Simulation summary

## transition state in the aqueous oxidation of the Ge-Ge bond of Ge(OGeH3)(GeH3)2-GeH3 (a cluster model of germanium under its native oxide) by H2O2, 3 further explicit waters, etchant at 1 mol/L, one-step oxidation; at this point: 2 Ge-O bonds form, Ge-Ge breaks and O-O breaks
B3LYP-D4/C-PCM results
Ge-Ge distance (bond to the leaving group): 2.552 Å
magnitude of the imaginary frequency: 498 cm-1
Ge-O distance (forming bond): 2.114 Å
angle between the forming bond and the bond to the leaving group: 63 degrees

## second intermediate in the aqueous cleavage of the Ge-Ge bond of Ge(OH)2F-GeH3 (a cluster model of germanium) by HF2⁻, 3 further explicit waters, etchant at 1 mol/L, associative path; at this point: adduct
B3LYP-D4/C-PCM results
Ge-Ge distance (bond to the leaving group): 2.448 Å

## third transition state in the aqueous cleavage of the Ge-Ge bond of Ge(OH)3-GeH3 (a cluster model of germanium) by water (helped by NH3), 3 further explicit waters, etchant at 1 mol/L, associative path; at this point: H transfer
B3LYP-D4/C-PCM results
Ge-Ge distance (bond to the leaving group): 4.131 Å
magnitude of the imaginary frequency: 1304 cm-1

## second intermediate in the aqueous oxidation of the Ge-Ge bond of GeH(GeH3)(OH)-GeH3 (a cluster model of germanium) by H2O2 with HCl, 3 further explicit waters, etchant at 1 mol/L, its parts already together, multistep oxidation; at this point: adduct
B3LYP-D4/C-PCM results
Ge-Ge distance (bond to the leaving group): 2.442 Å

## transition state in the aqueous oxidation of the Ge-Ge bond of GeH(GeH3)(OH)-GeH3 (a cluster model of germanium) by H2O2 with NH3, 3 further explicit waters, etchant at 1 mol/L, its parts already together, one-step oxidation; at this point: 2 Ge-O bonds form, Ge-Ge breaks, O-O breaks and H transfer
B3LYP-D4/C-PCM results
Ge-Ge distance (bond to the leaving group): 2.637 Å
magnitude of the imaginary frequency: 450 cm-1
Ge-O distance (forming bond): 1.929 Å
angle between the forming bond and the bond to the leaving group: 67 degrees

## second transition state in the aqueous oxidation of the Ge-Ge bond of Ge(OGeH3)3-GeH3 (a cluster model of germanium under its native oxide) by peracetic acid, 3 further explicit waters, etchant at 1 mol/L, multistep oxidation; at this point: Ge-O forms, Ge-Ge breaks, O-O breaks and 2 H transfers
B3LYP-D4/C-PCM results
Ge-Ge distance (bond to the leaving group): 2.561 Å
magnitude of the imaginary frequency: 467 cm-1

## transition state in the aqueous oxidation of the Ge-Ge bond of GeH(GeH3)(OH)-GeH3 (a cluster model of germanium) by H2O2 with F⁻, 3 further explicit waters, etchant at 1 mol/L, its parts already together, one-step oxidation; at this point: 2 Ge-O bonds form, Ge-Ge breaks, O-O breaks and 3 H transfers
B3LYP-D4/C-PCM results
Ge-Ge distance (bond to the leaving group): 2.593 Å
magnitude of the imaginary frequency: 487 cm-1
Ge-O distance (forming bond): 1.941 Å
angle between the forming bond and the bond to the leaving group: 64 degrees

## third transition state in the aqueous cleavage of the Ge-Ge bond of Ge(OGeH3)2(GeH3)-GeH3 (a cluster model of germanium under its native oxide) by F⁻, 3 further explicit waters, etchant at 1 mol/L, direct path with no adduct; at this point: H transfer
B3LYP-D4/C-PCM results
Ge-Ge distance (bond to the leaving group): 4.312 Å
magnitude of the imaginary frequency: 1339 cm-1

## first intermediate in the aqueous cleavage of the Ge-Ge bond of Ge(GeH3)2F-GeH3 (a cluster model of germanium) by OH⁻, 3 further explicit waters, etchant at 1 mol/L, associative path; at this point: adduct
B3LYP-D4/C-PCM results
Ge-Ge distance (bond to the leaving group): 2.437 Å
Ge-O distance (new bond): 1.968 Å
angle between the new bond and the bond to the leaving group: 99 degrees